First-principles data

Within DFT (r2SCAN), Pd2AgH2 (space group I4/mmm) is found to have an enthalpy of formation of -0.07 eV atom⁻¹.
orthorhombic CsZr₂Te₆ (space group Immm) was studied in DFT (LDA), where its theoretical density equals 6.37 g/cc and its DOS at EF equals 0.20 per eV per atom.
tetragonal NaLi₅Sb₂ (space group P4/mmm) was studied in DFT (r2SCAN), where its volume equals 18.7 Å³/atom.
trigonal Sm₃Ga₅HfO₁₄ (space group P3) was studied in DFT (r2SCAN), where its enthalpy of formation equals -2.87 eV atom⁻¹.